ordered InSe0.5S0.5 (No. 31)
functional: r²SCAN+rVV10
modulus of rigidity: 21 GPa
E-modulus: 51 GPa

α-GaGeTe
functional: r2SCAN meta-GGA
modulus of rigidity: 17 GPa
E-modulus: 41 GPa

Pd6La2B (No. 166)
functional: r2SCAN meta-GGA
modulus of rigidity: 30 GPa
E-modulus: 83 GPa

B20 RhGe (No. 198)
functional: r2SCAN meta-GGA
modulus of rigidity: 52 GPa
E-modulus: 133 GPa